r2SCAN+rVV10 run on Si4C12ClF15 (space group P1) finished: calculated band gap = 0.11 eV
DFT-HSE06 run on LaYSnI2 (space group P2/m, no. 10) finished: calculated band gap = 0.36 eV
r2SCAN+U run on CdMnSi2O6 (space group C2) finished: calculated band gap = 2.50 eV
DFT-HSE06 run on CsCaBi (space group Pnma, no. 62) finished: calculated band gap = 1.74 eV
DFT-r2SCAN run on Pd3SeS3Cl2 (space group Cm, no. 8) finished: calculated band gap = 0.72 eV
DFT-PBE run on Mo4BeB3 (space group I4/mcm, no. 140) finished: calculated band gap = 0.00 eV
DFT-HSE06 run on SrGaBO4 (space group Cc, no. 9) finished: calculated band gap = 5.69 eV
rev-vdW-DF2 run on Ag2TiBr6 (space group C2/m) finished: calculated band gap = 0.47 eV
r2SCAN+rVV10 run on CaIn2Sb2 (space group P63/mmc, no. 194) finished: calculated band gap = 0.00 eV
r2SCAN+U run on CaZr(BO3)2 (space group R-3) finished: calculated band gap = 5.05 eV
DFT-HSE06 run on Sn3Ge2Br8 (space group R-3m, no. 166) finished: calculated band gap = 0.42 eV
HSEsol run on Cs2MgBr4 (space group Pnma, no. 62) finished: calculated band gap = 5.39 eV